| crystal | case | functional | remark | result |
|---|---|---|---|---|
| interstitial O near the interface of Si2N2O on Si(001) | 0.3 Å into the Si from interface 2, bonded to 2 Si at charge 0, bonded to 2 Si at charge -2 | HSE06 | one site in one model; its rebonding leaves an atom further out short of a bond; the defect moves or rebonds away from this site; this method missed its lab check | one third of the trace of the 29Si hyperfine tensor A, atom with the most spin, charge state -1 -196.0 MHz |
| Si vacancy with added H near the interface of SiO2 on Si0.75Ge0.25(001) strained to Si | Si0.75Ge0.25 side of interface 1, d = 0.9 Å | HSE06 | one site in one model; the passivant doesn't stay bonded at the defect; the defect moves or rebonds away from this site; this method missed its lab check | one third of the trace of the 29Si hyperfine tensor A, atom with the most spin, charge state 0 -268.5 MHz |